Computed values

Formula, Space group, System, Method, "Theoretical band gap of the junction's crystal, with spin-orbit coupling [eV]"
SnS₂, I4̄2d, -, "HSE06 with spin-orbit coupling, on the junction's k-mesh", 2.96
AcN, P6₃mc, -, "HSE06 with spin-orbit coupling, on the junction's k-mesh", 0.83
SrSnTeO₆, P312, -, "HSE06 with spin-orbit coupling, on the junction's k-mesh", 4.59
SrSe3, Aea2, -, "HSE06 with spin-orbit coupling, on the junction's k-mesh", 1.08
InGeSe₃, P3̄1m, "plane: (1 0 0), donors: 10, acceptors: 10, bias: 0.3, permittivity: 4.25", "HSE06 with spin-orbit coupling, on the junction's k-mesh", 1.49
olivine-type LiInGeO₄, -, -, "HSE06 with spin-orbit coupling, on the junction's k-mesh", 4.26
BaSi₇P₁₀, P1, -, "HSE06 with spin-orbit coupling, on the junction's k-mesh", 1.33
K₂NiP₂, Cmcm, "plane: (0 0 1), donors: 5, acceptors: 5, bias: 0.3, permittivity: 3.2", "HSE06 with spin-orbit coupling, on the junction's k-mesh", 1.91
RbZn₄P₃, R3̄m, "donors: 5, acceptors: 5, bias: 0.3", "HSE06 with spin-orbit coupling, on the junction's k-mesh", 1.16
Mg₂GaSbN₄, Pc, "donors: 5, acceptors: 5, bias: 0.3", "HSE06 with spin-orbit coupling, on the junction's k-mesh", 2.89
RbCu₅Se₃, Pmma, -, "HSE06 with spin-orbit coupling, on the junction's k-mesh", 0.82
Rb₅CuO₂S, P4/mmm, "plane: (1 0 0), donors: 10, acceptors: 10, bias: 0.3, share: 20", "HSE06's form (at 20% exact exchange) with spin-orbit coupling, on the junction's k-mesh", 2.05